| Crystal | Space group | Case | Method | Remark | D(E) averaged from about 0.2 eV below to about 0.2 eV above E$_{F}$ [states/eV per atom] |
|---|---|---|---|---|---|
| epsilon-H$_{2}$Ti | I4/mmm | (101) surface plane, 12.7-Å-thick slab | r2SCAN | - | 0.461 |
| ZrTi4N5 | Immm | - | r2SCAN | - | 0.422 |
| MoS$_{2}$Se$_{2}$Sn | Cm | free-standing 2D crystal, layer number N = 1 | r2SCAN | doubtful: the k-mesh, or the interpolation on it, may be too coarse | 0.278 |
| ordered Ta$_{0.5}$Nb$_{0.5}$C | P-6m2 | (11-20) surface plane, 6.2-Å-thick slab | PBE | - | 0.613 |